We ran r2SCAN on ordered Sn0.5Si0.125Ge0.375 (P3m1) (+3% (0001) biaxial strain) and found that its average in-plane stress (tensile positive) is 3.451 GPa.
We ran PBE on Pb3SnTe4 (P4/mmm) (-2.4% (001) biaxial strain) and found that its average in-plane stress (tensile positive) is -3.247 GPa.
When 4H-BaO3Ru (P63/mmc) (+3% biaxial strain in (0001), no Poisson relaxation) is calculated with PBEsol, the average in-plane stress (tensile positive) is 7.776 GPa.
We ran PBE on TaNb3C4 (P-6m2) (+2.4% biaxial strain in the (0001) plane, other dimensions held) and found that its average in-plane stress (tensile positive) is 12.03 GPa.
We ran PBEsol on ZrGe3Si2N8 (C2) (+3% biaxial strain in the (001) plane) and found that its average in-plane stress (tensile positive) is 9.638 GPa.
When ordered AlAs0.5Sb0.5 (R3m) (+1.5% biaxial strain in (0001), no Poisson relaxation) is calculated with LDA, the average in-plane stress (tensile positive) is 2.154 GPa.
When NbPt3S6Se2 (P2/m) (-2% biaxial strain in the (100) plane) is calculated with optB88-vdW, the average in-plane stress (tensile positive) is -2.780 GPa.
We ran PBEsol on O3PbZr (Amm2) (+3% biaxial strain in (001), no Poisson relaxation) and found that its average in-plane stress (tensile positive) is 9.034 GPa.
When Bi2HfSb4Sr (P4/mmm) (+2% (001) biaxial strain) is calculated with PBEsol, the average in-plane stress (tensile positive) is 0.852 GPa.
When Ge2Ga2Te5 (P-3m1) (-1.2% biaxial strain in the (0001) plane) is calculated with rev-vdW-DF2, the average in-plane stress (tensile positive) is -0.968 GPa.
When HfO8SiTiZr (I-4m2) (+1.6% biaxial strain in (001), no Poisson relaxation) is calculated with PBE, the average in-plane stress (tensile positive) is 6.277 GPa.
When Au2Pb (Fd-3m) (+1.6% biaxial strain in the (001) plane, other dimensions held) is calculated with r2SCAN, the average in-plane stress (tensile positive) is 3.036 GPa.
We ran PBEsol on In3Sb (Pmm2) (-2.4% (100) biaxial strain) and found that its average in-plane stress (tensile positive) is -2.234 GPa.
When ordered Sn0.125Ge0.875 (P3m1) (+3% (0001) biaxial strain) is calculated with PBEsol, the average in-plane stress (tensile positive) is 3.912 GPa.
When LuO3Sc (P3m1) (+3.6% (0001) biaxial strain) is calculated with PBE, the average in-plane stress (tensile positive) is 9.302 GPa.
We ran PBE on CuSn4 (Ccce) (+1.5% biaxial strain in the (010) plane) and found that its average in-plane stress (tensile positive) is 1.165 GPa.